formula & space group & case & method & remark & result \\
\hline
Zr3S & P42/n & - & r2SCAN, from the Fermi surface & - & mean plasma energy ħω_p 1.58 eV \\
(11-22) Zr10Al3Sb3 surface & P-62m & - & r²SCAN & - & surface energy σ 1.65 J m-2 \\
Sr4In3 & R-3 & - & r²SCAN & - & net magnetic moment μ 0.00 Bohr magnetons per atom \\
Mg2Al2Se3S2 & P-3m1 & - & full matrix elements in PBEsol, on HSE06's bands & - & μ_p (full-matrix-element calculation) 25 cm2/V·s \\
Ho2Sc3Se6 & C2/m & (131) surface & r2SCAN+rVV10 & - & work function 3.12 eV \\
Mg2ZnS3 & Cmc21 & temperature: 300 & r2SCAN+rVV10 & - & r2SCAN Boltzmann-transport lattice thermal conductivity κ_l along the best-conducting direction at room temperature 15.56 W/mK; directionally averaged lattice thermal conductivity κ_l at room temperature for a monoisotopic composition (Peierls–Boltzmann equation, r2SCAN) 14.64 W/mK; Γ_4ph/Γ_total of heat-carrying phonons at room temperature (r2SCAN, BTE) 10.0 %; mean free path above which phonons carry half of the heat at room temperature (Boltzmann transport, r²SCAN) 97.1 nm; κ_lat along the a axis at room temperature from the phonon Boltzmann equation in r2SCAN 12.91 W/mK; r2SCAN lattice thermal conductivity κ_L in the b direction at room temperature from the phonon Boltzmann equation 13.69 W/mK \\
AlTi3N4 & Pm-3m & - & r²SCAN & - & E_form -1.71 eV atom⁻¹ \\
MgFeCr4O8 & F-43m & - & r2SCAN+U & - & B_0 190 GPa \\
Sr2Ti6O11N2 & Cm & - & r2SCANh & without LO-TO splitting & highest-frequency Γ mode without LO–TO splitting 909 1/cm \\
LiCrBr4 & P2/c & temperature: 300 & Boltzmann equation in r2SCAN+rVV10 & without scattering by spins & average lattice thermal conductivity at room temperature (r2SCAN+rVV10) 2.15 W/mK; minimum over directions of the lattice thermal conductivity κ_l at room temperature from r2SCAN Boltzmann transport 0.71 W/mK; ratio of κ_L in the most conductive direction to that in the least conductive at room temperature (Boltzmann transport, r²SCAN) 5.13 \\
orthorhombic Gd2TiO5 & - & - & r2SCAN+U & without scattering by spins & κ_ph,a (300 K, r2SCAN+U BTE) 5.27 W/mK; b-axis lattice thermal conductivity κ_l at room temperature from Boltzmann transport theory at the r²SCAN+U level 9.48 W/mK; c-axis lattice thermal conductivity at room temperature from the Boltzmann transport equation with r2SCAN+U 5.60 W/mK; maximum directional κ_L at room temperature from the r2SCAN+U phonon Boltzmann transport equation 9.48 W/mK; average κ_L at room temperature without isotope scattering (r2SCAN+U, phonon BTE) 6.83 W/mK \\
orthorhombic zinc germanium nitride & Pna21 & - & r2SCAN+rVV10 & - & shear elastic modulus 103 GPa; elastic modulus 262 GPa \\